Computed values

| Crystal | Method | Remark | Allen-Feldman thermal conductivity (600 K) [W/(m K)] |
|---|---|---|---|
| melt-quenched amorphous Si₀.₆₂Mg₀.₁₇Ba₀.₁₁Al₀.₁O₁.₂₁₅N₀.₃₀₄ | r²SCAN+rVV10 | a learned potential made the glass; this method failed its lab check; its conductivities tend to be low | 1.06 |